Task: estimate the r2SCAN+rVV10 result for the Zn_Mo defect in 2H-MoSe2 (remark: this charge state isn't settled).
Answer: Zn–Se nearest-neighbour bond length for charge 0 2.56 Å, off-centre displacement of the Zn atom at charge 0 0.23 Å, Zn–Se nearest-neighbour bond length for charge -1 2.56 Å and off-centre displacement of the Zn atom at charge -1 0.10 Å

Q: What does DFT-HSE06 give for the Zn_i defect in 2H-WSe2?
A: The Zn–Se nearest-neighbour bond length for charge 0 is 2.59 Å.